* reaction PtF6(g) + 3 chd(g) → Pt(s) + 3 C6H6(g) + 6 HF(g), chd: 1,3-cyclohexadiene: ωB97M-V with measured sublimation enthalpies (remark: this method missed its lab check) reaction enthalpy at 298 K -11.98 eV
* net reaction W(CH3)6(gas) + 3 N2H4(gas) → W(solid) + 6 HCN(gas) + 12 H2(gas): CCSD(T) with measured sublimation enthalpies reaction enthalpy at 298 K 2.46 eV